PBEsol predicts that PdPtSi<sub>4</sub>V<sub>6</sub> (Pm, no. 6) (uniaxial strain ∥ [010]: -2%) has a calculated bandgap energy of 0.00 eV.
mTASK predicts that K4Cu2AsSb (Amm2) (-3% uniaxial strain along [100], other dimensions held) has a calculated bandgap energy of 2.15 eV.
TASK gives HfSeTe (I2<sub>1</sub>2<sub>1</sub>2<sub>1</sub>, no. 24) a calculated bandgap energy of 2.18 eV.
HSE06 gives ordered Mg<sub>0.875</sub>Zn<sub>0.125</sub> (P-6m2, no. 187) (uniaxial strain ∥ [1-100]: +1%) a calculated bandgap energy of 0.00 eV.